Computed values

GGA-PBEsol predicts that VNbMoP₃ (R3) has a mean density of states in a window of roughly ±0.2 eV centred on EF of 0.488 states/eV per atom, a shear modulus (VRH average) of 129.5 GPa, a VRH-averaged elastic modulus E of 321.1 GPa, a c11 of 302.9 GPa, a c12 of 106.5 GPa and a c13 of 164.2 GPa.

DFT-LDA predicts that L12 TiAl3 (Pm-3m) (+1% uniaxial strain along [110]) has a mean density of states in a window of roughly ±0.2 eV centred on EF of 0.582 states/eV per atom, an avg. Fermi velocity vF of 5.214 10⁵ m/s, an E(ε) − E(0) of 0.938 meV/atom and a uniaxial stress (tension positive) of 1.964 GPa.

DFT-LDA gives Mg₂PtZn (P4/mmm) a mean density of states in a window of roughly ±0.2 eV centred on EF of 0.301 states/eV per atom.

HSE06+D3(BJ) gives ZrWS₄ (P2/m) a mean density of states in a window of roughly ±0.2 eV centred on EF of 0.374 states/eV per atom, a shear modulus (VRH average) of 47.13 GPa, a VRH-averaged elastic modulus E of 110.7 GPa and a Voigt-Reuss-Hill Poisson ratio ν_VRH of 0.174.

vdW-DF-cx predicts that Ti2NbNi (P4/mmm) has a mean density of states in a window of roughly ±0.2 eV centred on EF of 1.046 states/eV per atom and an avg. Fermi velocity vF of 3.138 10⁵ m/s.

GGA-PBEsol predicts that YAlGe (P6̄m2) has a mean density of states in a window of roughly ±0.2 eV centred on EF of 0.180 states/eV per atom, an avg. Fermi velocity vF of 4.466 10⁵ m/s, a Drude plasma energy ħω_p averaged over directions of 2.374 eV, a bare c-axis plasma frequency ωp,c of 2.344 eV, an orientationally averaged ρλ figure of merit of 49.85 10⁻¹⁶ Ω m² and a bulk resistivity × MFP, basal plane of 49.90 10⁻¹⁶ Ω m².

DFT-LDA predicts that MgInP (P3m1) has a mean density of states in a window of roughly ±0.2 eV centred on EF of 0.168 states/eV per atom and an avg. Fermi velocity vF of 7.286 10⁵ m/s.

GGA-PBEsol predicts that Hf₄InGeN₂ (P6̄m2) (in the Hf₄InSnN₂ lattice) has a mean density of states in a window of roughly ±0.2 eV centred on EF of 0.371 states/eV per atom.

HSE12 gives BaN₂ (I4/mmm) a mean density of states in a window of roughly ±0.2 eV centred on EF of 0.404 states/eV per atom and an avg. Fermi velocity vF of 7.192 10⁵ m/s.

r2SCAN+rVV10 gives MoAgNi₂ (I4̄m2) a mean density of states in a window of roughly ±0.2 eV centred on EF of 0.889 states/eV per atom and an avg. Fermi velocity vF of 2.548 10⁵ m/s.

HISS predicts that Ni3Sn-type LaAl3 (P63/mmc) (remark: doubtful) has a mean density of states in a window of roughly ±0.2 eV centred on EF of 0.267 states/eV per atom.

rMS-RPBEl predicts that C40 VSi₂ (P6₂22) has a mean density of states in a window of roughly ±0.2 eV centred on EF of 0.564 states/eV per atom.

HISS gives SrCu4P2 (R-3m) a mean density of states in a window of roughly ±0.2 eV centred on EF of 0.076 states/eV per atom.

MS1 predicts that SnTe (Pnma) (under 1 GPa) has a mean density of states in a window of roughly ±0.2 eV centred on EF of 0.029 states/eV per atom.

DFT-LDA predicts that CaCo₂Si₂ (I4/mmm) (+1.2% isotropic strain within the (001) plane) has a mean density of states in a window of roughly ±0.2 eV centred on EF of 0.513 states/eV per atom, an E(ε) − E(0) of 3.706 meV/atom and a mean in-plane stress (negative in compression) of 3.180 GPa.

HISS gives TaCuAl (Imma) a mean density of states in a window of roughly ±0.2 eV centred on EF of 0.379 states/eV per atom.

rev-vdW-DF2 gives NbRh7 (Fm-3m) a mean density of states in a window of roughly ±0.2 eV centred on EF of 1.030 states/eV per atom.

HSE06 hybrid DFT gives ScMo₅ (C2/m) (-1.5% isotropic strain within the (001) plane) a mean density of states in a window of roughly ±0.2 eV centred on EF of 0.543 states/eV per atom, an E(ε) − E(0) of 9.647 meV/atom and a mean in-plane stress (negative in compression) of -6.640 GPa.

AM05+SOC predicts that Mn₃Si (Fm3̄m) (-3.6% [001] uniaxial strain, lateral dimensions fixed) has a mean density of states in a window of roughly ±0.2 eV centred on EF of 1.141 states/eV per atom, a maximum local spin moment of 1.933 μ_B and a magnitude of the largest atomic orbital magnetic moment of 0.009 μ_B. As measured, unstrained Mn3Si (D0_3, Fm-3m) has an ordered moment of 0.19 μB (for Mn, 4.2 K, B/D sites).

HSE06 hybrid DFT gives LuO₂ (P1̄) (in the YO₂ lattice) a mean density of states in a window of roughly ±0.2 eV centred on EF of 0.163 states/eV per atom.

PBEsol+SOC gives TiCo₂Al₂ (I4/mmm) (under 4 GPa) a mean density of states in a window of roughly ±0.2 eV centred on EF of 0.858 states/eV per atom, a maximum local spin moment of 1.250 μ_B and a magnitude of the largest atomic orbital magnetic moment of 0.043 μ_B.

GGA-PBEsol predicts that Cu₇Te (Fm3̄m) (in the Pd₇Te lattice) has a mean density of states in a window of roughly ±0.2 eV centred on EF of 0.397 states/eV per atom.

r2SCAN+D3(BJ) predicts that HfVSe₂Te₂ (P2/m) (in the HfZrSe₂Te₂ lattice) has a mean density of states in a window of roughly ±0.2 eV centred on EF of 0.370 states/eV per atom, a spin polarization near EF of 47.33 % and a maximum local spin moment of 1.749 μ_B.

DFT-LDA gives CaLaRu₂Sn₂ (P4mm) a mean density of states in a window of roughly ±0.2 eV centred on EF of 0.661 states/eV per atom.